GFN1-xTB (tight binding) run on ordered Hf0.25Ti0.75N (P4/mmm, tetragonal), (001) biaxial strain, ε = +0.5% finished: strain energy Es = 0.753 meV/atom, average of the two in-plane principal stresses (tension taken as positive) = 2.228 GPa